Calculated properties

LiAgAl2Se4 (space group I-4), (110) surface / r²SCAN+rVV10 / surface energy γ 0.60 J/m²
MnP-type PtGe, (011) surface plane / r²SCAN / surface energy γ 0.96 J/m²
Li$_2$Nb$_3$O$_6$ (space group P6$_3$/mcm, No. 193), (0001) surface plane / GGA-PBEsol / surface energy γ 0.57 J/m²
HgS$_2$ (space group C2/c, No. 15), (110) surface plane / r²SCAN / surface energy γ 0.13 J/m²
epsilon-Cu$_3$Sn (space group Pmmn, No. 59), (211) surface plane / r²SCAN / surface energy γ 1.07 J/m²
TaPdPt$_2$ (space group P2$_1$/m, No. 11), (001) surface plane / r²SCAN / surface energy γ 2.04 J/m²
KNa$_3$InGa$_3$BiSb$_{15}$ (space group Pm, No. 6), (10-3) surface plane / r²SCAN+rVV10 (remark: may be polar) / surface energy γ 0.54 J/m²
Pt$_4$HgZn$_3$ (space group P4/mmm, No. 123), (001) surface plane / r²SCAN / surface energy γ 1.07 J/m²
Ca$_2$InPb (space group Fm-3m, No. 225), (111) surface plane / r²SCAN / surface energy γ 0.66 J/m²
Sr$_3$LaAgMn$_2$O$_9$ (space group P321, No. 150), (10-11) surface plane / r²SCAN (remark: may be polar) / surface energy γ 1.25 J/m²
ZrTiInC (space group P6$_3$mc, No. 186), (10-10) surface plane / GGA-PBEsol / surface energy γ 1.89 J/m²
Pt2SnBi (space group P-6m2), (21-30) surface / r²SCAN / surface energy γ 0.84 J/m²
chalcopyrite ZnSiAs$_2$ (space group I-42d, No. 122), (100) surface plane / r²SCAN+rVV10 / surface energy γ 1.05 J/m²
Mg$_4$Cu$_3$AgSb$_4$ (space group I-4c2, No. 120), (100) surface plane / r²SCAN+rVV10 (remark: may be polar) / surface energy γ 0.83 J/m²
MgFe$_2$As$_2$ (space group P2/c, No. 13), (10-2) surface plane / r²SCAN / surface energy γ 0.57 J/m²
GaSbS$_4$ (space group I-4, No. 82), (110) surface plane / r²SCAN+rVV10 / surface energy γ 0.39 J/m²
Mg2ScS3 (space group P63/mmc), (10-18) surface / r²SCAN+rVV10 / surface energy γ 1.03 J/m²
ZrTl$_3$ (space group I4/mmm, No. 139), (112) surface plane / r²SCAN+rVV10 (remark: perhaps lowered by a distortion) / surface energy γ 0.80 J/m²
Ti$_2$VWC$_4$ (space group I-4m2, No. 119), (100) surface plane / r²SCAN / surface energy γ 1.57 J/m²
CsAlSi$_{16}$ (space group Fd-3m, No. 227), (331) surface plane / r²SCAN / surface energy γ 1.06 J/m²
ScMnPd2 (space group P4/mmm), (100) surface / r²SCAN / surface energy γ 1.40 J/m²
W$_5$Mo (space group Cmmm, No. 65), (010) surface plane / r²SCAN+rVV10 / surface energy γ 3.84 J/m²
Cr$_3$Re$_2$C$_4$ (space group R3m, No. 160), (10-11) surface plane, treated as non-magnetic / GGA-PBEsol / surface energy γ 3.33 J/m²
Ga$_2$HfS$_4$ (space group P3m1, No. 156), (0001) surface plane / r²SCAN+rVV10 / surface energy γ 0.13 J/m²